{"compound": "Cs₂S₃TeY₂", "space_group": "P3m1", "system": "neutral vacant sulfur site (Va_S) (site 1 of 3), supercell of 32 atoms", "method": "PBEsol", "theoretical largest eigenvalue gap in the neighborhood of the Fermi level [eV]": 0.358, "theoretical energy gap between occupied and unoccupied states [eV]": 0.000}